Computed values

compound	space group	case	method	result
VNb2TaO10	Amm2	+2% biaxial strain in the (100) plane	PBEsol	volume 16.9 Å³/atom
TaWO4	I-4m2	at 12 GPa	PBE	density of states within about 0.2 eV of the Fermi level 0.208 states/eV per atom
ordered InSb0.25P0.75	P-43m	+4.5% biaxial strain in the (001) plane	PET-OMAD-S (machine-learned potential)	energy relative to the unstrained cell 22.72 meV/atom; mean in-plane stress, positive in tension 2.802 GPa
AlB2N3	Imm2	-	MACE-MPA-0 (machine-learned potential)	volume 7.3 Å³/atom